Computed values

BaCuBi2 [Cmcm, #63] by r2SCAN+rVV10 -> unscreened intraband plasma energy 4.58 eV, lowest of the three principal unscreened plasma energies 1.68 eV, lowest volume plasmon energy E_p 10.72 eV, solar-weighted absorptance of an optically thick sample 47 %, T_vis of a 10 nm film 36 %, hyperbolic window width 0.57 eV